Ca₄IrBi [C2/c]
functional: r2SCAN
degree of spin polarization of the current: 29 %

monoclinic Zr<sub>3</sub>CoP<sub>2</sub> [P2<sub>1</sub>/m, #11]
functional: r2SCAN
ρλ along the worst axis: 54.2 ×10⁻¹⁶ Ω m²

monoclinic Cu<sub>3</sub>(TeO<sub>3</sub>)<sub>2</sub>Cl<sub>2</sub> [C2/m, #12]
functional: r2SCAN
bandwidth of spin-wave excitations: 209 meV

triclinic PZT 75/25 [P1, #1], antisite Ti on the Zr sublattice, crystallographic site 1a located at 0.14, 0.69, 0.37
functional: HSE06
charge-state transition level (0/-2) referenced to the VBM: 3.58 eV
charge-state transition level (0/-2) under the CBM: 0.39 eV